Within r2SCAN+rVV10//rev-vdW-DF2, SiH3Cl* dissociation to SiH3* and Cl* on the Ni/Si-terminated NiSi(111) surface at a preadsorbed PF3 coverage of 2.6 nm⁻² (A = 1.16 nm²) (remark: the same calculation in rev-vdW-DF2 missed its lab check on clean surfaces' barriers; an adsorbed state may be short-lived) is found to have an activation barrier from the adsorbed reactant of 0.60 eV. The etch step (*N)2(*NH)SiF + HCl(g) → (*N)(*NH)SiClF + *NH (HCl breaking the Si-N back bond (to *N)) on (0001) surface of β-Si3N4 terminated by F (6.0 nm⁻²) and NH (6.0 nm⁻²) (in-plane cell area of 1.50 nm²) was studied in HSE06-D3(BJ)//r2SCAN+rVV10 with a CCSD(T) cluster correction (remark: r2SCAN+rVV10 missed its lab check on barriers; a higher saddle may lie on the way; the saddle covers only a later part of the step), where its activation barrier (from the adsorbed state) equals 1.85 eV, its transition-state energy (relative to the separated reactants) equals 1.60 eV and its overall barrier (largest rise from any state to a later one) equals 1.85 eV.